Computed values

HSE06 on r²SCAN geometries predicts that heavily manganese-doped 3C-SiC (F-43m, doping concentration 1.5×10²¹ cm⁻³, 3.12% C-site substitution) (periodic neutral dopants, r2SCAN lattice of the undoped material, dopant site symmetry m, SOC not included) (remark: not checked against measurements; another form is close in energy, and other methods may prefer it) has a calculated mean energy of the lowest minority-spin Mn d level in the gap (above the valence band edge) of 0.51 eV, a calculated bottom of the lowest minority-spin Mn d level in the gap (above the valence band edge) of 0.30 eV, a calculated top of the lowest minority-spin Mn d level in the gap (above the valence band edge) of 0.690 eV, a filling of the lowest minority-spin Mn d level in the gap of 100 % and a share on Mn of the lowest minority-spin Mn d level in the gap of 50 %.